Within r2SCAN, HfSiO4/GaN (remark: a learned potential made the glass) is found to have a gate dielectric density of 5.17 g/cm³ and an ε∞ of the gate dielectric of 2.93. triclinic CoNi7Si8 (No. 2) was studied in r2SCAN+rVV10, where its adhesion energy per unit area on Cu(111) calculated with r2SCAN+rVV10 equals 3.27 J/m², its interface energy with Cu(111) (r2SCAN+rVV10) equals 0.91 J/m² and its adhesion-to-cohesion ratio for contact with copper (111) at the r²SCAN-rVV10 level equals 0.88. a monoclinic Ga2O3(100)/cubic SiGe(110) stack was studied in r2SCAN+rVV10 with HSE06 band edges, where its Ev(film) - Ev(substrate) equals -3.59 eV and its Ec(film) - Ec(substrate) equals -0.428 eV. orthorhombic V5CuB6 (No. 59) was studied in r2SCAN, where its elastic shear modulus equals 213 GPa and its modulus of elasticity in tension equals 505 GPa. a cubic Pd(110)/monoclinic TiS3(001) stack was studied in r2SCAN+rVV10 (remark: this method failed a lab check: work of separation), where its separation work equals 1.57 J/m². Fm-3m Pb(100) on R-3m BaTiF6(11-20) was studied in r2SCAN+rVV10 (remark: this method failed a lab check: work of separation), where its separation work equals 0.272 J/m². Within r2SCAN+rVV10 with HSE06 band edges, a cubic CaF2(111)/rhombohedral KLaO2(0001) stack is found to have an Ev(film) - Ev(substrate) of -6.99 eV and an Ec(film) - Ec(substrate) of -2.63 eV. Within r2SCAN, NH4NaLi2Lu2Be2ScF17 (R3) is found to have a ΔEf of -3.21 eV per atom. Within r2SCAN+rVV10, a cubic Cu(111)/trigonal MgCl2(0001) stack, lattice match 2 (remark: this method failed a lab check: work of separation) is found to have a separation work of 0.268 J/m². Within r2SCAN+rVV10, a hexagonal Ru(10-11)/tetragonal ZrO2(001) stack, lattice match 2 is found to have a shortest nearest-neighbour distance across the interface of 2.00 angstrom and an interface dipole potential of 0.400 eV. hexagonal Ti2Ge (No. 189) was studied in r2SCAN, where its mean atomic volume equals 16.2 Å³ per atom. Within r2SCAN+rVV10 with HSE06 band edges, a trigonal GeO2(10-11)/orthorhombic GaO2H(100) stack is found to have an Ev(film) - Ev(substrate) of -0.731 eV and an Ec(film) - Ec(substrate) of -0.824 eV. a cubic RbCl(100)/orthorhombic GeAsSe(001) stack was studied in r2SCAN+rVV10 with HSE06 band edges, where its Ev(film) - Ev(substrate) equals -1.26 eV and its Ec(film) - Ec(substrate) equals 2.76 eV. Within r2SCAN+rVV10, a cubic SrO(100)/trigonal CaMg2As2(0001) stack is found to have a separation work of 1.09 J/m², a shortest nearest-neighbour distance across the interface of 2.06 angstrom and an interface dipole potential of -2.14 eV. Within r2SCAN+rVV10, a TiO2(100) (P42/mnm)/monoclinic YNbO4(010) stack is found to have a separation work of 0.681 J/m², a shortest nearest-neighbour distance across the interface of 1.94 angstrom and an interface dipole potential of 0.419 eV. Within r2SCAN+rVV10, a tetragonal HgCdTe2(100) [zincblende (110)]/cubic AlP(110) stack is found to have a separation work of 0.710 J/m², a shortest nearest-neighbour distance across the interface of 2.42 angstrom and an interface dipole potential of -0.369 eV. Within r2SCAN+rVV10 with HSE06 band edges, the 2D heterostructure PtSeS/WSSe (remark: this method failed a lab check: barrier for holes) is found to have an Ev(bottom layer) - Ev(top layer) of 1.40 eV. P63mc CdSe(11-20) on Cmcm La3TaO7(110) was studied in r2SCAN+rVV10, where its separation work equals 0.801 J/m², its shortest nearest-neighbour distance across the interface equals 2.12 angstrom and its interface dipole potential equals 1.05 eV. Within r2SCAN+U, orthorhombic YCuO3 (No. 57) is found to have a net spin moment of 0.00 μB/atom. the 2D heterostructure ZrSSe/Mo0.5W0.5Se2 was studied in r2SCAN+rVV10 with HSE06 band edges, where its Ec(top layer) - Ec(bottom layer) equals -1.21 eV. Cu with Ni in solid solution was studied in r2SCAN, where its d(SFE)/dc equals 2.34 mJ/m² per at.%, its stacking-fault energy γSF of the unalloyed metal equals 51.1 mJ/m² and its ΔV per solute atom equals -1.34 Å3. Within r2SCAN+rVV10 with HSE06 band edges, an orthorhombic CaAg(010)/rhombohedral CaMgC2O6(10-14) stack (remark: this method failed a lab check: a barrier's change between two metals on one substrate) is found to have a φBn of 1.57 eV and a φBp of 5.63 eV. Within r2SCAN, CsRb2YNb2O8 (P-3m1) is found to have a mass per unit volume of 4.36 g/cm³, a decomposition energy ΔEd (compound minus competing phases) of -12 meV/atom and a cohesion energy of 5.84 eV per atom. Within a dielectric-dependent hybrid + SOC, the PbHf0.25Ti0.75O3/KTa0.5Sb0.5O3 interface on BaHf0.25Ti0.75O3(001) is found to have an Ev(first layer) - Ev(second layer) of 1.30 eV, a calculated energy gap of the first layer of 2.48 eV and a calculated energy gap of the second layer of 4.60 eV.